ZrTaW2Ge2 (space group P4mm) (on the lattice of ZrTaV2Ge2) was studied in r2SCAN, where its average nearest-neighbor distance equals 2.619 Å and its average distance from the W site to its 8 nearest neighbors equals 2.629 Å.
Within r2SCAN, Ga2W (space group Cmcm) (lattice fixed to that of WAl2) is found to have an average nearest-neighbor distance of 2.602 Å and an average distance from the Ga site to its 12 nearest neighbors of 2.795 Å.
Sn2HgSe2Te (space group P3m1) (lattice fixed to that of PbSn2Se2Te) was studied in r2SCAN (remark: doubtful: a control may not isolate what it is meant to, or may not be quite as described), where its average nearest-neighbor distance equals 2.875 Å and its average distance from the Hg site to its 6 nearest neighbors equals 3.098 Å.
Within r2SCAN, Al4NAs3 (space group Amm2) ((001)-plane biaxial strain: +1.5%, cell clamped out of plane) is found to have an average nearest-neighbor distance of 2.207 Å, a minimum first-shell coordination distance d_min of N of 1.984 Å and a first-shell N bond distance (max.) of 2.217 Å.